Formula  Symmetry  Theory  Refractive index in r2SCAN  Birefringence in r2SCAN
monoclinic AgAuS  C2/m  r2SCAN, on the structure from PBEsol, of the electrons alone, at long wavelengths  3.162  0.065
monoclinic PdAsSe  C2/c  r2SCAN, on the structure from r2SCAN+rVV10, of the electrons alone, at long wavelengths  3.862  1.080